amorphous SiO2/HfO2 with an oxide layer of 75% Lu and 25% Ta | DFT-r2SCAN (remark: a learned potential made the glass) | change in threshold voltage -0.188 V | added stack thickness Δt 2.66 Å | energy per cation relative to the crystalline oxide 0.180 eV
amorphous SiO2/HfO2 with an oxide layer of Al | DFT-r2SCAN (remark: a learned potential made the glass) | change in threshold voltage 0.183 V | added stack thickness Δt 1.96 Å | energy per cation relative to the crystalline oxide 0.407 eV